We ran r²SCAN shifted to the HSE06 gap on Ca₂PbSnS₄ in P2/m and found that its computed absorption onset relative to the band gap is 0.51 eV, its energy at which direct absorption first reaches 10 per micrometre is 3.27 eV, its α_dir(589 nm) is 0.24 per μm and its η_max of an ideal 0.5 μm thick solar cell (direct transitions only) is 12.6 %.
When Te₂Se in R3m is calculated with r²SCAN shifted to the HSE06 gap + SOC, the computed absorption onset relative to the band gap is 0.23 eV, the energy at which direct absorption first reaches 10 per micrometre is 1.02 eV, the α_dir(589 nm) is 74 per μm and the η_max of an ideal 0.5 μm thick solar cell (direct transitions only) is 11.7 %.
When MgNi₂O₄ in I4₁/a is calculated with r²SCAN+U shifted to the HSE06 gap, the computed absorption onset relative to the band gap is 0.46 eV, the energy at which direct absorption first reaches 10 per micrometre is 2.45 eV, the α_dir(589 nm) is 0.00 per μm and the η_max of an ideal 0.5 μm thick solar cell (direct transitions only) is 11.1 %.
When V₂Te₉ in C2/c is calculated with r²SCAN+rVV10 shifted to the HSE06 gap, the computed absorption onset relative to the band gap is 0.16 eV, the energy at which direct absorption first reaches 10 per micrometre is 1.25 eV, the α_dir(589 nm) is 35 per μm and the η_max of an ideal 0.5 μm thick solar cell (direct transitions only) is 24.3 %.